Simulation summary

| compound | space group | case | method | Seebeck coefficient (1e+18 cm⁻³ doping, 600 K) [μV K⁻¹] | Seebeck coefficient (1e+19 cm⁻³ doping, 600 K) [μV K⁻¹] | Seebeck coefficient (1e+20 cm⁻³ doping, 600 K) [μV K⁻¹] | Seebeck coefficient (1e+21 cm⁻³ doping, 600 K) [μV K⁻¹] |
|---|---|---|---|---|---|---|---|
| SrCaGa4O8 | Imm2 | holes | r2SCAN + spin-orbit coupling | 798 | 600 | 402 | 208 |
| Mg2ZnP2 | P3m1, #156 | mobile holes (h⁺) | r2SCAN + spin-orbit coupling | 603 | 408 | 231 | 100 |
| MgSi2B12 | Pnma | electrons | r2SCAN + spin-orbit coupling | -611 | -413 | -224 | -85 |
| BiTeSe | C2/m | holes | HSE06 + spin-orbit coupling | 49 | 150 | 205 | 89 |